Fm-3m MgO(100) on P42/mnm TiO2(100) was studied in r2SCAN+rVV10, where its work of separation equals 0.93 J/m², its shortest distance across equals 1.98 Å and its interface dipole equals -2.55 eV.

Within r2SCAN+rVV10 with HSE06 band edges, the ScN(100)/HfSe3(001) interface is found to have a valence offset (film less substrate) of -0.01 eV and a conduction offset (film less substrate) of 0.08 eV.

Within r2SCAN+rVV10, the PtCoO2(11−20)–Nb(110) interface is found to have a spacing of 1.72 Å.

an AuZn(100)/tetragonal BaTiO3(100) stack was studied in r2SCAN+rVV10, where its shortest distance across equals 2.02 Å and its interface dipole equals -0.04 eV.